Calculated properties

compound; case; method; remark; surface reaction barrier starting from the adsorbed state [eV]; apparent activation energy relative to the separated reactants [eV]
bare amorphous HfO2; reaction Ru(PhEt)(Et-chd) → Ru(PhEt)* + Et-chd (Ru(PhEt)(Et-chd) = (1-ethyl-1,4-cyclohexadiene)(ethylbenzene)ruthenium), 1.19 nm² cell; rev-vdW-DF2//r²SCAN+rVV10; "r2SCAN+rVV10 missed its lab check on barriers; a lower path may exist; crowded by its periodic images; one patch of a glass that a learned potential made"; 1.63; 0.22